DFT results

Mn1 O7 P2 V1 (C2) | r2SCAN+U | electron occupation of the 3d subshell per manganese atom: 5.2 | DOS-weighted average of E − E_VBM over occupied Mn 3d states: -4.10 eV | electron occupation of the 3d subshell per vanadium atom: 3.4 | DOS-weighted average of E − E_VBM over occupied V 3d states: -0.80 eV | electron occupation of the 3p subshell per phosphorus atom: 0.9 | DOS-weighted average of E − E_VBM over occupied P 3p states: -8.13 eV
Cl6 Co1 Pd1 Rb2 (R-3m) | r2SCAN+U shifted to the HSE06 gap | 589 nm absorption coefficient due to k-conserving transitions: 0.00 per μm | theoretical maximum power conversion efficiency of a 0.5 μm thick solar cell from direct absorption: 3.9 %